Computed values

monoclinic HfO2, beryllium atom occupying a hafnium lattice site (BeHf), net spin moment: 1 μB for charge -1, 0 μB for charge -2 by HISS (remark: it has rearranged away from the named sites; one charge is never the lowest (negative U); such values missed their lab check) -> lattice relaxation energy in charge state -1, starting from the relaxed structure of charge state -2 1.35 eV, HR factor, q = -1, starting at the q = -2 geometry 40, 1D effective phonon energy ħΩ, charge -1, -1/-2 CCD 29 meV, lattice relaxation energy in charge state -2, starting from the relaxed structure of charge state -1 1.56 eV, HR factor, q = -2, starting at the q = -1 geometry 42, 1D effective phonon energy ħΩ, charge -2, -1/-2 CCD 33 meV
AlN, hydrogen–scandium defect pair (H_i–Sc_Al), charge -1, Cs symmetry, local vibrational mode: the 2nd highest of 3 by RPBE at r2SCAN's lattice -> harmonic vibrational wavenumber 1509 cm⁻¹
a-Ta2O5 slab with 4.7 surface OH per nm², reaction Mo(PhEt)2 → Mo(PhEt)* + PhEt (Mo(PhEt)2 = bis(ethylbenzene)molybdenum), surface cell area 1.27 nm² by optB88-vdW//r2SCAN+rVV10 (remark: not checked against measurements; one patch of a glass that a learned potential made; the slab has a lower form) -> reaction energy to the fully separated products, referenced to the separated reactants -0.11 eV
FE-phase HfO2 (Pca21) with [Sr] = 6.25% of cation sites, compensating [V_O] = 3.12% of O sites and the dopants filling consecutive cation c-planes one by one, Hf30Sr2O62 supercell, zero stress by r2SCAN+rVV10 -> effective coordination number of strontium 6.3, average bond length of Sr 2.446 angstrom, effective coordination number of hafnium 6.6, average bond length of Hf 2.125 angstrom, effective coordination number of oxygen 3.3, average bond length of O 2.128 angstrom
ScSi (Cmcm, orthorhombic), scandium-on-silicon antisite (ScSi) by RPBE + dilute-defect thermodynamics with r2SCAN vibrations (remark: not checked against measurements) -> log₁₀ of the thermal-equilibrium defect concentration per lattice site at 400 °C at exact stoichiometry -27.8, lg c_d at thermal equilibrium, 400 °C, +0.2 at.% Sc off stoichiometry, c_d per lattice site -4.9, lg c_d at thermal equilibrium, 400 °C, +0.2 at.% Si off stoichiometry, c_d per lattice site -42.9
reaction 7/4 CoSi2(s) + SiH3N(CH3)2(g) → 1/4 Si3N4(s) + 7/4 CoSi(s) + 2 SiC(s) + 9/2 H2(g) by RPBE//rev-vdW-DF2 (remark: not checked against measurements) -> reaction energy (electronic) -0.74 eV, Gibbs reaction energy at 200 °C, all gases at 1 bar each -2.96 eV, Gibbs reaction energy at 300 °C, all gases at 1 bar each -3.28 eV, Gibbs reaction energy at 400 °C, all gases at 1 bar each -3.61 eV
reaction Ga(SH)(g) + e⁻ → Ga⁺(g) + SH(g) + 2e⁻ by PBE0-D3(BJ)//ωB97X-D3(BJ) (remark: not checked against measurements) -> reaction threshold energy from thermochemistry at 0 K 9.58 eV
α-quartz GeO2 (P3_121, trigonal), oxygen vacancy (VO), ground-state structure at each charge state q by HSE06 (remark: not checked against measurements) -> algebraically smallest eigenvalue of P_ij, the elastic dipole tensor, in the 0 charge state (positive if the crystal expands) -6.9 eV, middle principal value of the elastic dipole tensor P_ij at q = 0 (positive = expands the crystal) -1.4 eV, elastic dipole tensor, max. principal value (q = 0, > 0 for expansion) 0.4 eV
Si (Fd-3m), ordered alloy with Zn on 1 of 16 Si sites, neutral Si15Zn cell of symmetry F-43m, in shear on (111) along [11-2], other stresses relaxed by r2SCAN -> strain energy at 21% shear strain 97.0 meV per atom, strain energy at 24.5% shear strain 129.3 meV per atom, strain energy at 28% shear strain 163.8 meV per atom, strain energy at 31.5% shear strain 200.0 meV per atom, strain energy at 35% shear strain 237.5 meV per atom, strain energy at 38.5% shear strain 274.3 meV per atom
the gas-phase dissociative electron attachment e⁻ + RhH(CO)4 → Rh(CO)4 + H⁻ by r2SCAN-D4//ωB97X-D3(BJ) (remark: not checked against measurements) -> reaction threshold energy from thermochemistry at 0 K 2.10 eV
AbA/CaC/AcA/CbC/BcB-stacked 5-layer MoS2, bottom-up stacking notation, uppercase anions by r2SCAN+rVV10 -> lattice parameter fixed to that of the isolated monolayer 3.171 angstrom
bixbyite In2O3, tin atom occupying an indium lattice site (SnIn), charge q = +1, host site In (CN 6, d(In–O) = 2.18 Å) by r2SCAN (remark: such values missed their lab check, which had only other elements) -> In 3d ΔBE (initial state, defective minus perfect crystal, 6-atom average at 3.4 Å from the defect center) 0.43 eV, In 3d ΔBE (initial state, defective minus perfect crystal, 3-atom average at 3.8 Å from the defect center) 0.34 eV
aqueous cleavage of the Si-O bond of Si(OH)3-OGe(OH)3 (a cluster model of SiGe's oxide) by water (helped by H3PO4), 3 added explicit waters, c(etchant) = 1 mol/L, along the associative path by r2SCAN-D4/SMD//B3LYP-D4 (remark: this method missed its lab check) -> ΔG_RC relative to isolated reactants (T = 25 °C) 0.2 kJ mol⁻¹, Gibbs free energy of the first intermediate (adduct) relative to the separated reactants at 25 °C 52.3 kJ mol⁻¹, ΔG‡ of TS2 (2 H transfers) measured from the separated reactants at 25 °C 55.7 kJ mol⁻¹, Gibbs free energy of the second intermediate (adduct) relative to the separated reactants at 25 °C 58.3 kJ mol⁻¹, ΔG(separated reactants → H-transfer TS3) at 25 °C 54.0 kJ mol⁻¹, Gibbs free energy change for forming the third intermediate (adduct) from the isolated reactants at 25 °C 56.5 kJ mol⁻¹
Cu2Al3 (P-3m1, trigonal), aluminum-on-copper antisite (AlCu) by r2SCAN + defect scattering theory (remark: not checked against measurements) -> average residual resistivity per at.% over crystal directions, dilute limit 3.80 μΩ cm per at.%, dρ_0,a/dc (c → 0) 3.33 μΩ cm per at.%, specific residual resistivity along the c axis (dilute limit) 4.73 μΩ cm per at.%
gaseous RuF3(NH2), name: amidotrifluororuthenium by ωB97M-V//ωB97X-D3(BJ) (remark: a ground state's spin is unsure) -> change in anion energy upon geometry optimization from the neutral structure -0.14 eV
gas-phase dissociation SiH3(nPr) → SiH3 + nPr by r2SCAN-D4//ωB97X-D3(BJ) (remark: not checked against measurements) -> BDE at 0 K 3.26 eV